DFT results

## low-density a-InGaZnO4 (ρ = 4.75 g/cm³), O atom (bonded to 1 In, 1 Ga and 1 Zn; 3.17 Å from the defect) at an O vacancy holding two H (charge 0; as two H on metals; the missing O was bonded to 2 In, 1 Ga and 1 Zn; nearest metals In at 2.0 Å, Ga at 2.3 Å, In at 2.5 Å, Zn at 2.5 Å and Zn at 3.4 Å)
HSE06 on r2SCAN geometries results
remark: such values missed their lab check; a learned potential made the glass
C_Q(¹⁷O): 6.43 MHz